We ran HSE06 on r2SCAN geometries on heavily doped SiGe (F-43m) with 1.56% substitution of Si by P ([P] = 3.7×10²⁰ cm⁻³) (ordered alloy, periodic array of neutral dopants, at the undoped r2SCAN lattice, no spin-orbit coupling) (remark: not checked against measurements) and found that its energy of the L valley above the CBM (undoped) is 0.427 eV and its change with doping in the height of the L valley above the conduction band edge is -0.030 eV.
When GaAs (F-43m) with Te on 6.25% of the As sites (1.4×10²¹ cm⁻³) (periodic array of neutral dopants, at the undoped r2SCAN lattice, no spin-orbit coupling) is calculated with HSE06 on r2SCAN geometries (remark: not checked against measurements), the energy of the L valley above the CBM (undoped) is 0.414 eV and the change with doping in the height of the L valley above the conduction band edge is -0.030 eV.